DFT results

r2SCAN on r2SCAN+rVV10 geometries run on bare Mo(110), reacted TaCl5 (split into Cl3Ta (on Mo) and 2 × Cl (on Mo)), coverage 0.89 per nm² (remark: other products may be lower) finished: work function with the adsorbate present = 4.64 eV
r2SCAN on r2SCAN+rVV10 geometries run on Ru(0001) with a quarter monolayer of atomic oxygen adsorbed at hcp hollows in a (2×2) arrangement, intact adsorbed AlHMe2, surface coverage 0.99 nm⁻² (remark: partly dissociated, with a bond stretched by over 18%; at best metastable, as a reacted form is lower) finished: work function with the adsorbate present = 5.17 eV
r2SCAN on r2SCAN+rVV10 geometries run on NiSi(010) (clean surface, Pnma indexing, b = shortest axis), reacted WOCl4 (split into Cl3OW (on Ni and Si) and Cl (on Si)), surface coverage 0.89 nm⁻² (remark: the thin slab distorts; the surface is metastable, as it has a lower form; other products may be lower) finished: work function with the adsorbate present = 5.20 eV
r2SCAN on r2SCAN+rVV10 geometries run on bare (110) face of RuAl, intact adsorbed H2, surface coverage 1.00 nm⁻² (remark: partly dissociated, with a bond stretched by over 18%) finished: work function with the adsorbate present = 4.63 eV
r2SCAN on r2SCAN+rVV10 geometries run on clean (111) surface of iridium, intact adsorbed SO2, surface coverage 0.98 nm⁻² finished: work function with the adsorbate present = 6.12 eV
r2SCAN on r2SCAN+rVV10 geometries run on O-terminated TiN(111) (1 ML of O on the sites of the next N layer, with H on one third of the O atoms), intact adsorbed NMe3, surface coverage 1.08 nm⁻² (remark: an idealized termination) finished: work function with the adsorbate present = 2.08 eV
r2SCAN on r2SCAN+rVV10 geometries run on bare (110) face of NiAl, intact adsorbed AlMeCl2, surface coverage 1.08 nm⁻² finished: work function with the adsorbate present = 4.97 eV
r2SCAN on r2SCAN+rVV10 geometries run on clean (111) surface of copper, intact adsorbed AlBr3, surface coverage 1.14 nm⁻² finished: work function with the adsorbate present = 5.20 eV
r2SCAN on r2SCAN+rVV10 geometries run on clean (110) surface of tungsten, intact adsorbed EtCOOH, surface coverage 0.88 nm⁻² finished: work function with the adsorbate present = 4.18 eV
r2SCAN on r2SCAN+rVV10 geometries run on clean (0001) surface of cobalt, adsorbed product of the step MoO2Cl2 → MoOCl2* + O*, surface coverage 1.19 nm⁻² (remark: the product may have lower forms) finished: work function with the adsorbate present = 5.20 eV
r2SCAN on r2SCAN+rVV10 geometries run on bare Rh(111), adsorbed atomic S, coverage 1.01 per nm² finished: work function with the adsorbate present = 5.19 eV
r2SCAN on r2SCAN+rVV10 geometries run on bare cubic TaN(100), distorted, reacted F2 (split into 2 × F (on Ta)), coverage 0.65 per nm² (remark: the thin slab distorts; the surface is metastable, as it has a lower form; other products may be lower) finished: work function with the adsorbate present = 3.81 eV
r2SCAN on r2SCAN+rVV10 geometries run on clean (001)-oriented C54 TiSi2 surface, intact adsorbed Si2H6, surface coverage 0.64 nm⁻² (remark: the thin slab distorts; the surface is metastable, as it has a lower form; partly dissociated, with a bond stretched by over 18%; at best metastable, as a reacted form is lower) finished: work function with the adsorbate present = 4.03 eV
r2SCAN on r2SCAN+rVV10 geometries run on adsorbate-free (111) surface of CoSi2 with Si/Co/Si as its top three atomic layers, reacted CF3 (split into CF2 (on Co and Si) and F (on Si)), surface coverage 0.91 nm⁻² (remark: other products may be lower) finished: work function with the adsorbate present = 5.56 eV
r2SCAN on r2SCAN+rVV10 geometries run on clean (111) surface of aluminum, intact adsorbed HfCl4, surface coverage 0.91 nm⁻² finished: work function with the adsorbate present = 4.95 eV